amorphous oxide with a metal composition of In:Ga:Zn = 1:1:4, Zn atom (bonded to 4 O at 1.94 to 2.15 Å), quenched, defect-free, sample ID 4 | LAK on r2SCAN geometries (remark: such values missed their lab check; a learned potential made the glass; the sign means little, as η is near 1) | C_Q (e²qQ/h) of ⁶⁷Zn -23.3 MHz
shorted metal-ferroelectric-metal structure of Pca2_1 ZrO₂(001) with V(110) as top and bottom electrodes, 8 cation layers in the film, V (bcc, Im-3m) strained to the film's in-plane lattice, sharp-interface monodomain model, P defined with respect to cubic fluorite | RPBE on r2SCAN+rVV10 geometries (remark: the same calculation in r2SCAN+rVV10 missed its lab check; a band edge is near the Fermi level in r2SCAN+rVV10, so carriers may spill into the film; includes any change in the interface's bonding) | change in the interfacial barrier E_C − E_F on ferroelectric switching (P away from minus toward the electrode) 0.55 eV
polar orthorhombic (Pca21) Hf0.5Zr0.5O2 with In on 12.5% of the cation sites and compensating vacancies on 3.12% of the O sites, stress-free, one quasi-random Hf14Zr14In4O62 cell, uniform polarization reversal through the tetragonal structure | r2SCAN+rVV10 (remark: this method missed its lab check; the tetragonal structure is distorted; real films switch at far lower fields) | theoretical intrinsic coercivity from the steepest slope of the polarization-reversal path, forward 7.1 MV/cm | intrinsic coercive field from max. dE/dP along the path, backward switching 6.1 MV/cm
F₂ on the (0001) face of β-Si₃N₄ with surface densities of 6.0 nm⁻² F and 6.0 nm⁻² NH, associative (non-dissociative) adsorption at 0.67 nm⁻² | HSE06-D3//r2SCAN+rVV10 (remark: not checked against measurements; at best metastable, as a reacted form is lower in r2SCAN+rVV10) | adsorbate binding energy E_b (more negative = stronger binding) -0.09 eV
gas-phase ion-pair formation e⁻ + GeMeCl → GeMe⁺ + Cl⁻ + e⁻ | PBE0-D3(BJ)//ωB97X-D3(BJ) (remark: not checked against measurements) | 0 K thermochemical threshold energy 7.65 eV
loss of one Br atom from adsorbed MoOBr to the surface, forming MoO* and Br*, on Si-terminated Mo₃Si(110) | r2SCAN+rVV10//rev-vdW-DF2 (remark: the same calculation in rev-vdW-DF2 missed its lab check) | energy barrier for the surface reaction from the adsorbed initial state 0.78 eV
ScBr₃* + AlI₂* -> AlBrI₂* + ScBr₂* on Al/Sc-terminated Al₃Sc (111) | RPBE//rev-vdW-DF2 (remark: the barrier may be too low, as DFT didn't follow the whole path; the top lies below the separated reactants or products) | activation energy relative to the separately adsorbed reactants 0.61 eV
self-trapped holes (a peroxide at charge +2) in amorphous InGaZnO4 (cooled at 3 K/ps), on atoms within a few Å of an O site at the top of the valence band, originally bonded to Ga at 1.86 Å, Zn at 2.01 Å, Ga at 2.08 Å, Zn at 2.16 Å | HISS (remark: a learned potential made the glass; not checked against measurements, and a related check on crystals missed; one site in one model; includes a lasting rearrangement of the glass) | E_c − ε(+2/0) 2.33 eV | ε(+2/0) − E_v 1.15 eV
aqueous conversion of [Cd(C2H8N2)(H2O)4]²⁺ (octahedral, singlet, ligand bound by 2 amine N) to [Cd(C2H8N2)(H2O)3]²⁺ (trigonal bipyramidal, singlet, ligand bound by 2 amine N), balanced by liquid water; ligand, in any protonation state: ethylenediamine | LC-ωPBE-D3(BJ)/SMD//B3LYP-D4 with no outer waters (remark: not checked against measurements) | standard Gibbs energy change (ΔG°, 25 °C) 3.5 kJ/mol
F⁺ fragment ion production via e⁻ + OsO₂F → OsO₂ + F⁺ + 2e⁻ in the gas phase | CCSD(T)//ωB97X-D3(BJ) (remark: not checked against measurements; some of this molecule's thresholds have a large triples correction) | 0 K thermochemical threshold energy 22.29 eV
Al5W in P6322, interstitial W | PBEsol + dilute-defect thermodynamics (remark: not checked against measurements; a host atom left its site as it relaxed; may depend on the cell's size) | effective energy of formation of the defect at low temperature, stoichiometric crystal 5.83 eV
Sn-O cleavage reaction in the wet etch of Sn silicate by aqueous HF₂⁻ (model cluster Sn(OH)₃-OSi(OH)₃), explicit solvation by 3 further H2O, 1 mol dm⁻³ etchant, mechanism in which the metal first coordinates the new ligand | r2SCAN-D4/SMD//B3LYP-D4 (remark: this method missed its lab check; the metal has fewer neighbors than in many solids, so may react far more easily than its film; the metal may hold too few waters; ωB97M-V's barriers on metals are below measured ones; forms with a further bridge, which can be much lower, were left out) | Gibbs free energy barrier at 25 °C (largest rise from the reactants or any preceding minimum) 50.0 kJ/mol | log₁₀(k_TST/s⁻¹) per bond (25 °C, [etchant] = 1 M) 4.0
amorphous-phase Ga₂O₃, O atom (neighbours Ga at 1.85 Å (which has 4 O), Ga at 1.88 Å (4 O), Ga at 1.92 Å (4 O); 2.38 Å from the defect) at an O vacancy (charge +2; the missing O was bonded to 3 Ga; nearest metals Ga at 2.4 Å, Ga at 2.4 Å, Ga at 3.0 Å, Ga at 3.2 Å and Ga at 3.5 Å) | r2SCAN (remark: not checked against measurements; a learned potential made the glass; includes a lasting rearrangement of the glass; without the cell's charged background, about 0.2 eV higher per unit of positive charge; with the core hole its sign may differ) | initial-state O 1s core-level binding energy shift relative to the O average in the defect-free film 0.64 eV | initial-state contribution to the O 1s binding energy shift, referenced to the same atom with no defect present 0.66 eV
Al–Pd pair (neutral atoms, isolated), putative electronic ground state | scalar-relativistic r2SCAN | gap from the lowest to the next electron configuration found with the atoms 1.1 Å apart 0.25 eV | gap from the lowest to the next electron configuration found with the atoms 1.2 Å apart 0.49 eV | gap from the lowest to the next electron configuration found with the atoms 1.3 Å apart 0.71 eV | gap from the lowest to the next electron configuration found with the atoms 1.4 Å apart 0.91 eV
a shorted capacitor of polar (Pca21) Hf0.5Zr0.5O2 (001) between W(110) electrodes, 8 cation planes thick, ordered alloy, bcc W strained to fit the film, abrupt single-domain model, polarization counted from cubic fluorite, with 1/2 N added for each outermost cation at its top interface, at the top electrode | PBEsol on r2SCAN+rVV10 geometries (remark: the same calculation in r2SCAN+rVV10 missed its lab check; includes any change in the interface's bonding) | change in the interfacial barrier E_C − E_F on ferroelectric switching (P away from minus toward the electrode) -0.05 eV
polar orthorhombic Pca2₁ HfO₂ with Y on an Hf site paired with a vacant O site at the 180° domain wall on (010), tetragonal mode preserved across the wall, polar layers in registry, charge state +1, defect pair at (0, 0, 0) and (-0.25, -0.25, 0.25) in the nonpolar parent cell, 3-fold coordinated O site, one pair per 53 Å² of wall, wall motion with O remaining inside its cation tetrahedron | r2SCAN+rVV10 (remark: not checked against measurements; the wall slides freely from some places; only estimated from the clean wall's barrier; uncorrected for its images' field, which can attract the wall) | highest overall energy barrier for domain-wall motion past the defect in the easier direction 1.515 eV | overall energy barrier for the domain wall to pass the defect, harder direction 1.624 eV